Computed values

* ZrSnO$_{4}$ in P2/c, no. 13: r²SCAN+rVV10 formation energy -2.83 eV atom⁻¹
* Mg$_{3}$Ir$_{2}$P$_{2}$ in Cmcm, no. 63: the Boltzmann equation for a metal (r²SCAN, scaled by Ziman's formula, with PBEsol's spin-orbit correction) phonon contribution to the resistivity at 77 K from Ziman's formula with the r2SCAN functional and any spin-orbit coupling (SOC) correction 16.95 micro-ohm cm
* Li$_{3}$Mn$_{2}$Cl$_{8}$ in P2/c, no. 13, temperature: 300: Boltzmann equation in r²SCAN+U+rVV10 (remark: without scattering by spins) average lattice thermal conductivity at 300 K (dispersion-corrected r2SCAN+U) 1.24 W m⁻¹ K⁻¹, lattice thermal conductivity along the least conductive direction at 300 K (BTE, r2SCAN+U) 0.72 W m⁻¹ K⁻¹, κ$_{lat}$ anisotropy ratio (max/min) at 300 K from BTE calculations using r2SCAN with a Hubbard U correction 2.36
* Ag$_{2}$MgGeTe$_{4}$ in I$\bar{4}$2m, no. 121: strained cells' stresses (r²SCAN) longitudinal (P-wave) modulus fed into AMSET 61 GPa